Calculated properties

| Compound | Symmetry | Method | Remark | Enthalpy of mixing ΔH$_{mix}$ from the Pm end members CdAl$_{4}$SbAs$_{3}$Se and CdAl$_{4}$SbP$_{3}$Se [meV per atom] |
|---|---|---|---|---|
| CdAl$_{4}$SbAsP$_{2}$Se | Pm, no. 6 | WC | doubtful: it includes the strain energy of another functional's geometry | -0.179 |
| CdAl4SbAs2PSe | Pm | WC | doubtful: it includes the strain energy of another functional's geometry | -0.453 |